Calculated properties

When V$_{\mathrm{Mg}}$-F$_{\mathrm{O}}$ in magnesium oxide (charge +1, spin 1, about Cs symmetry, nucleus: Mg with 6 O at 2.00 to 2.24 Å, 4.8 Å from the atom with the most spin) is calculated with PBEsol on HSE06 geometries (remark: HSE06, which gave the structure, may spread the hole too far; the isotropic part lacks core polarization), the isotropic ²⁵Mg hyperfine coupling a is 1.33 MHz and the axial ²⁵Mg hyperfine coupling b (A∥ = a + 2b) is -0.23 MHz.